Calculated properties

Q: What does HSE06 hybrid DFT give for Co incorporated on the Ti sublattice in anatase (titanium dioxide) (charge -1, spin 2, about Cs symmetry, nucleus: Ti with 6 O at 1.92 to 1.99 Å, 3.7 Å from the atom with the most spin) (remark: hardly checked against measurements for such a metal)?
A: The ⁴⁷Ti isotropic hyperfine coupling constant is -1.10 MHz and the dipolar hyperfine constant T for ⁴⁷Ti (A∥ = a_iso + 2T) is -0.31 MHz.

Task: estimate the HSEsol result for the S-Li pair (S_N–Li_Ga) in wurtzite gallium nitride (in its lowest form at each charge) (remark: not checked against measurements).
Answer: minimum eigenvalue of the elastic dipole tensor P(q = +1), electron chemical potential at the VBM (positive for a defect that expands the host) 9.5 eV, intermediate principal value of the force dipole tensor (elastic dipole, positive for dilation of the crystal) in the +1 charge state, E_F at the valence band top 17.8 eV and largest principal elastic dipole component, q = +1, Fermi level referenced to and set at the VBM (positive sign for lattice dilation) 19.5 eV

Q: What does r2SCAN meta-GGA give for an O atom (bonded to 1 In and 2 Ga; 3.71 Å from the defect) at an O vacancy holding one H (charge +1; as H on metal; the missing O was bonded to 1 In and 2 Ga; nearest metals Ga at 1.9 Å, In at 2.2 Å, Ga at 2.4 Å, Ga at 2.9 Å and Ga at 3.5 Å) in amorphous In-Ga oxide (In:Ga = 1:1) (remark: such values missed their lab check; a learned potential made the glass)?
A: The electric quadrupole coupling constant C_Q of the O-17 nucleus is 4.38 MHz and the quadrupole asymmetry parameter η is 0.44.

Task: estimate the transition-state theory with Eckart tunneling on r2SCAN-D4//ωB97X-D3(BJ) result for the gas-phase oxidative addition MoHCp(CO)2 + SiH2Cl2 → MoH(SiH2Cl)CpCl(CO)2 (remark: the same calculation in ωB97M-V missed its lab check on rates; overstated, as the saddle lies below the reactants; may be far slower at low pressure).
Answer: log10 k at 100 °C (high-pressure limit, k in cm³ molecule⁻¹ s⁻¹) -9.7, log10 k at 200 °C (high-pressure limit, k in cm³ molecule⁻¹ s⁻¹) -10.5, log10 k at 300 °C (high-pressure limit, k in cm³ molecule⁻¹ s⁻¹) -11.4 and log10 k at 400 °C (high-pressure limit, k in cm³ molecule⁻¹ s⁻¹) -12.0

Task: estimate the rev-vdW-DF2 result for the band of the N-H stretch of NH bonded to C and two W (one mode per cell) at the reacting site after the step aniline → NHPh* + H* (aniline dissociates at a bond to H) on bare W(110) (1.1 nm² cell) (remark: not checked against measurements; the product may have lower forms).
Answer: integrated IR absorption intensity per cell, polarised along the surface normal 1.8 km/mol

Task: estimate the r2SCAN on r2SCAN+rVV10 geometries result for a surface Hf atom (bonded to 6 O, and to Cl of the adsorbate; 1.1 Å below the adsorbate-free surface's top heavy atom; one of 2 alike) beside intact adsorbed SiCl4 on clean monoclinic HfO2(001) surface (coverage 0.95 per nm²) (remark: the surface is metastable, as it has a lower form; at best metastable, as a reacted form is lower).
Answer: Bader charge on Hf in the ground state 2.61 e, Bader charge on core-ionised Hf, counting the hole's positive charge 2.74 e and difference between the highest and lowest initial-state Hf 4f7/2 shifts of like atoms 0.09 eV

Q: What does GGA-PBEsol give for the band of the Mo-O stretch of O bonded to Mo and Si (mixed with the Si-O stretch of O bonded to Mo and Si; one mode per cell) at the reacting site before the step O-MoCl4* + N2H4 → O-MoCl3(NHNH2)* + HCl (earlier: MoCl5 binds at O-H and loses Cl as HCl) on α-cristobalite SiO2(101) surface with 4.9 single silanol groups per nm² (1.6 nm² cell) (remark: not checked against measurements)?
A: The integrated IR absorption intensity per cell, polarised along the surface normal is 370 km/mol.

Q: What does HSE06 hybrid DFT give for Al substituting for N in a stack of amorphous ZrO2 sandwiched between TiN(001) electrodes, with 5.2 nm⁻² of excess O (1.8 Å from the electrode's outer plane at interface 1, at a site bonded to 5 Ti, 8.6×10¹³ per cm²) (remark: one site in one model; the defect moves or rebonds away from this site; includes another atom's leaving its site; includes a wider rearrangement of the stack; only its sign was checked against measurements)?
A: The electron Schottky barrier shift (positive if the effective work function rises) is -0.97 eV.

Task: estimate the HSE06 hybrid DFT result for F occupying the oxygen site in amorphous 1:3:2 In-Ga-Zn oxide (at an O site originally bonded to Ga at 1.89 Å, Zn at 1.99 Å, Zn at 1.99 Å, Zn at 2.00 Å, Fermi level at the conduction band minimum, against ½F2 and ½O2) (remark: a learned potential made the glass; not checked against measurements; one site in one model).
Answer: energy required to form the defect in charge state +1 -0.69 eV

Task: estimate the RPBE result for O diffusion along the symmetric tilt grain boundary of hcp Ru with boundary plane (11-24) and tilt axis [1-100] (remark: the same calculation in r2SCAN missed its lab check).
Answer: O_i migration barrier, [1-100] direction 1.15 eV and O_i migration barrier, [22-4-3] direction 1.14 eV

Task: estimate the HSE06 hybrid DFT result for an As vacancy near the interface of HfO2 on In-terminated InAs(001) (1.9 Å into the InAs from interface 1, the upper cation-terminated (001) face of InAs against HfO2, at a site bonded to 4 In) (remark: one site in one model; one charge is only metastable; includes a wider rearrangement of the stack; not converged with the cell's size; this method missed its lab check).
Answer: (-2/-3) charge transition level above the a-HfO2 VBM 3.41 eV, (-2/-3) charge transition level below the CBM of amorphous HfO2 2.14 eV, E(-3/-4) − E_V, with E_V of InAs 1.88 eV, depth of the (-3/-4) level below the InAs conduction band minimum -1.64 eV, (-3/-4) charge transition level above the a-HfO2 VBM 4.36 eV and (-3/-4) charge transition level below the CBM of amorphous HfO2 1.19 eV

Q: What does r2SCAN+rVV10 give for a polar o-phase (Pca21) Hf0.5Zr0.5O2 (111) layer between two grounded Pt (111) contacts (6 cation planes thick, ordered alloy, fcc Pt strained to fit the film, abrupt single-domain model, polarization counted from cubic fluorite, with W in place of all the outermost cations and 1 O added for each outermost cation at its top interface, polarized away from the top interface, at the interface that the polarization points toward) (remark: not checked against measurements; an electrode reconstructed; the film became distorted at an interface)?
A: The area-normalised count of contacts from film zirconium to electrode platinum is 15.5 per nm², the d_min(Zr_film–Pt_electrode) is 2.85 Å and the mean contact distance d(Zr_film–Pt_electrode) is 3.32 Å.